Computed values

When an O atom (of a hydroxyl; neighbours Ga at 1.96 Å (which has 5 O), Ga at 1.97 Å (5 O); H at 0.974 Å; 0.97 Å from the defect) at interstitial H (charge -1; as a hydroxyl; nearest metals Ga at 2.4 Å, Ga at 2.5 Å, Ga at 2.5 Å, Ga at 2.7 Å and Ga at 2.9 Å) in amorphous Ga-Zn-O with Ga:Zn = 5:1 is calculated with HSE06 on r2SCAN geometries (remark: such values missed their lab check; a learned potential made the glass; metals trap two of the electrons; includes a lasting rearrangement of the glass), the quadrupole coupling C_Q of ¹⁷O is -6.43 MHz and the field-gradient asymmetry η is 0.83.